Calculated properties

According to AM05, Cd substituting for Mg in Mg2Pt9Sb (P4/mmm) (1 in 8) (remark: doubtful: it includes the strain energy of another functional's geometry) has a substitutional energy of 1.63 eV.
According to DFT-PBEsol, Sn_Mg (12-fold site) in Mg2Si (No. 62) (1 in 16) has a substitutional energy of 0.62 eV.
Measurements on LiYF4 (I41/a) find a band gap of 10.3 eV (scheelite, single crystal). At the DFT-HSE06 level, LiYF4 (I41/a) shows a calculated maximum gap around the Fermi energy of 10.29 eV and a calculated energy gap between occupied and unoccupied states of 10.29 eV.
At the DFT-r2SCAN level, Y6C2NTe3 (No. 12) shows a cell volume per atom of 21.9 Å^3/atom.
At the DFT-PBEsol level, ordered Mg2Si0.5Ge0.5O4 (No. 156) shows an enthalpy of formation of -2.58 eV/atom.
According to MS-B86bl, the (0001) ZrZn3 surface (No. 194) (8.6 Å film) (remark: doubtful: it includes the strain energy of another functional's geometry) has a surface formation energy of 1.46 J/m².
At the DFT-HSE06 level, H_i^{0} in Ba3AgSb2O9 (No. 164) (45-atom cell) (remark: doubtful: a missing or small moment may come from starting with too little spin, or none) shows a mean density of states in a window of roughly ±0.4 eV centred on E_F of 0.143 states/eV per atom.
According to PET-OMat-S (machine-learned potential), the (010) ordered Cd0.6Hg0.4S0.4Te0.6 surface (No. 8) (8.8 Å film) has a surface formation energy of 0.14 J/m².